Simulation summary

a shorted capacitor of polar (Pca21) Hf0.5Zr0.5O2 (001) between W(110) electrodes, 8 cation planes thick, ordered alloy, bcc W strained to fit the film, single domain, polarization counted from cubic fluorite, with Ga in place of all the outermost cations and 1/2 O removed for each outermost cation at its top interface, polarized toward the top interface / PBEsol on r2SCAN+rVV10 geometries (remark: not checked against measurements; an interface reacted) / n-type Schottky barrier shift at the top interface with respect to the stoichiometric case -0.11 eV